We ran PBE0-D3(BJ)/SMD//B3LYP-D4 on the aqueous oxidation of the Si-Si bond of SiH-Si at a corner of a ten-atom cage cut from silicon and capped with H, as on a (111) face (a cluster model of silicon) by peracetic acid with HF (3 further explicit waters, etchant at 1 mol/L, its parts already together, multistep oxidation) (remark: this method missed its lab check; the change with temperature is unreliable) and found that its per-bond log10 TST rate (rate in s⁻¹) for 1 M preassociated etchant at T = 80 °C is -4.4.
We ran ωB97M-V/C-PCM//B3LYP-D4 on W–N bond cleavage in WO2(OH)-NHWO2OH (a cluster model of an oxidized tungsten nitride surface) by H3PO4 in aqueous solution (3 further explicit waters, etchant at 1 mol/L, a path on which the metal first binds the new group) (remark: this method missed its lab check; the change with temperature is unreliable; the vibrations don't confirm a saddle; the metal has fewer neighbors than in many solids, so may react far more easily than its film; the metal may hold too few waters; ωB97M-V's barriers on metals are below measured ones; forms with a further bridge, which can be much lower, were left out) and found that its log10(k_Eyring/s⁻¹) per bond at 80 °C with 1 mol/L etchant is 7.4 and its log10(k_Eyring/s⁻¹) per bond at 160 °C with 1 mol/L etchant is 8.7.
When the aqueous cleavage of the Si-N bond of SiF3-NH2 (a cluster model of silicon nitride) by F⁻ (3 further explicit waters, etchant at 1 mol/L, associative path) is calculated with DLPNO-CCSD(T)/CBS//B3LYP-D4 plus ωB97M-V/SMD solvation (remark: this method missed its lab check; the change with temperature is unreliable; ωB97M-V's Si-N barriers are far below those from measured etch rates), the log10(k_Eyring/s⁻¹) per bond at 80 °C with 1 mol/L etchant is 6.0.
We ran r2SCAN-D4/SMD//B3LYP-D4 on aqueous-phase scission of the zinc–sulfur bond in Zn(OH)(H2O)2-SH (a molecular model for ZnS) by H3PO4 (3 further explicit waters, etchant at 1 mol/L, a path on which the metal first binds the new group) (remark: this method missed its lab check; the change with temperature is unreliable; the metal has fewer neighbors than in many solids, so may react far more easily than its film; the metal may hold too few waters; ωB97M-V's barriers on metals are below measured ones) and found that its log10(k_Eyring/s⁻¹) per bond at 80 °C with 1 mol/L etchant is 4.9 and its log10(k_Eyring/s⁻¹) per bond at 160 °C with 1 mol/L etchant is 6.4.
When the Si-Si oxidation step for Si in HF/H2O2/H2O solution (cluster model: SiH(SiH3)(OH)-SiH3) (3 further explicit waters, etchant at 1 mol/L, its parts already together, one-step oxidation) is calculated with LC-ωPBE-D3(BJ)/SMD//B3LYP-D4 (remark: this method missed its lab check; the change with temperature is unreliable), the per-bond log10 TST rate (rate in s⁻¹) for 1 M preassociated etchant at T = 80 °C is -5.6.
We ran r2SCAN-D4/SMD//B3LYP-D4 on the Si-O bond-breaking step in the wet etch of Si(CH3)2(OH)-OSiH3 (low-k organosilicate glass cluster model) by aqueous HF with H3PO4 (3 further explicit waters, etchant at 1 mol/L, its parts already together, associative path) (remark: this method missed its lab check; the change with temperature is unreliable) and found that its per-bond log10 TST rate (rate in s⁻¹) for 1 M preassociated etchant at T = 80 °C is 1.9 and its per-bond log10 TST rate (rate in s⁻¹) for 1 M preassociated etchant at T = 160 °C is 2.1.
When the aqueous cleavage of the Ga-O bond of GaCl2(H2O)-OGa(OH)2(H2O) (a cluster model of Ga2O3) by F⁻ (3 further explicit waters, etchant at 1 mol/L, a path on which the metal first binds the new group) is calculated with ωB97M-V/C-PCM//B3LYP-D4 (remark: this method missed its lab check; the change with temperature is unreliable; the metal has fewer neighbors than in many solids, so may react far more easily than its film; the metal may hold too few waters; ωB97M-V's barriers on metals are below measured ones; forms with a further bridge, which can be much lower, were left out), the log10(k_Eyring/s⁻¹) per bond at 80 °C with 1 mol/L etchant is 9.3.
We ran LC-ωPBE-D3(BJ)/SMD//B3LYP-D4 on Si-O bond breaking by H3PO4(aq) plus H3O⁺(aq) in SiO2 modeled as a Si(OSiH3)2(OH)-OSiH3 cluster (3 further explicit waters, etchant at 1 mol/L, its parts already together, associative path) (remark: this method missed its lab check; the change with temperature is unreliable) and found that its per-bond log10 TST rate (rate in s⁻¹) for 1 M preassociated etchant at T = 80 °C is -0.1 and its per-bond log10 TST rate (rate in s⁻¹) for 1 M preassociated etchant at T = 160 °C is 0.1.
When the Si-O bond-breaking step in wet etching of borosilicate glass (cluster model Si(OH)3-OB(OH)3⁻) by aqueous H2PO4⁻ (3 further explicit waters, etchant at 1 mol/L, associative path) is calculated with r2SCAN-D4/SMD//B3LYP-D4 (remark: this method missed its lab check; the change with temperature is unreliable; continuum solvation is poor at so high a charge), the log10(k_Eyring/s⁻¹) per bond at 80 °C with 1 mol/L etchant is 5.0 and the log10(k_Eyring/s⁻¹) per bond at 160 °C with 1 mol/L etchant is 5.0.
We ran DLPNO-CCSD(T)/CBS//B3LYP-D4 plus ωB97M-V/SMD solvation on neutral aqueous hydrolysis of Si(OH)2F–OSi(OH)3 (a cluster mimicking SiO2) at the Si–O bond (no further explicit waters, etchant at 1 mol/L, associative path) (remark: this method missed its lab check; the change with temperature is unreliable) and found that its log10 k (Eyring, per bond, k in s⁻¹, 80 °C, pure water) is -8.0 and its log10 k (Eyring, per bond, k in s⁻¹, 160 °C, pure water) is -5.1.
When the reaction in which Br2 in water oxidizes the cadmium–selenium bond of the CdSe model cluster Cd(OH)(H2O)2-SeH (3 further explicit waters, etchant at 1 mol/L, multistep oxidation) is calculated with PBE0-D3(BJ)/SMD//B3LYP-D4 (remark: this method missed its lab check; the change with temperature is unreliable; rough, as its top isn't a saddle; the metal has fewer neighbors than in many solids, so may react far more easily than its film; the metal may hold too few waters; ωB97M-V's barriers on metals are below measured ones), the log10(k_Eyring/s⁻¹) per bond at 80 °C with 1 mol/L etchant is 10.0.
We ran DLPNO-CCSD(T)/CBS//B3LYP-D4 plus ωB97M-V/SMD solvation on the aqueous cleavage of the Al-O bond of Al(OH)2(H2O)-OAl(OH)2(H2O) (a cluster model of Al2O3) by HCl (3 further explicit waters, etchant at 1 mol/L, its parts already together, a path on which the metal first binds the new group) (remark: this method missed its lab check; the change with temperature is unreliable; the vibrations don't confirm a saddle; the metal has fewer neighbors than in many solids, so may react far more easily than its film; the metal may hold too few waters; ωB97M-V's barriers on metals are below measured ones; forms with a further bridge, which can be much lower, were left out) and found that its per-bond log10 TST rate (rate in s⁻¹) for 1 M preassociated etchant at T = 80 °C is 5.1.